r2SCAN+D3(BJ)+SOC gives cubic CsOs2O6 (Fd-3m) (at 3 GPa) a density of states within about 0.4 eV of the Fermi level of 0.549 states/eV per atom.

PBE+D3(BJ) gives monoclinic W2MoReTe8 (Pm) (+1.6% biaxial strain in the (001) plane) a longest distance from W to its first shell of neighbours of 2.943 Å and a strain normal to the (001) plane of -2.310 %.

LDA gives Cd2SnSe2Te (I4/mmm) a volume of 24.6 Å³ per atom.

SCAN gives cubic MnCoAgSn (F-43m) (+1.6% uniaxial strain along [111]) (remark: doubtful) a volume of 16.3 Å³ per atom.

PBE gives SrTi2ZrO6 (P4/mmm) (at 12 GPa) a density of states within about 0.2 eV of the Fermi level of 0.447 states/eV per atom.

rev-vdW-DF2 predicts that NiZnN2Cl2 (Amm2) (at 2 GPa) has a density of states within about 0.2 eV of the Fermi level of 0.422 states/eV per atom.

PBE+D3(BJ) gives hexagonal TiSeTe (P6_3mc) (on the lattice of MoSeTe) a density of states within about 0.2 eV of the Fermi level of 0.858 states/eV per atom.

PBEsol predicts that MgZnO2 (P-6m2) (remark: without LO-TO splitting) has a highest zone-center phonon of 507 cm⁻¹.